Calculated properties

CoVSi₂ (space group Pmmm, No. 47) was studied in DFT-PBE, where its ΔE_f equals -0.33 eV atom⁻¹.
Within PET-OMAD-S (machine-learned potential), BiSbTe₃ (space group Cm, No. 8) (remark: doubtful: it includes the strain energy of another functional's geometry) is found to have a ΔE_f of -0.12 eV atom⁻¹.
In₂GaNAs₂ (space group Imm2, No. 44) was studied in DFT-PBE, where its ΔE_f equals -0.02 eV atom⁻¹.
Within DFT (LDA), Zr₃N₄ (space group I-43d, No. 220) (remark: doubtful: it includes the strain energy of another functional's geometry) is found to have a ΔE_f of -1.62 eV atom⁻¹.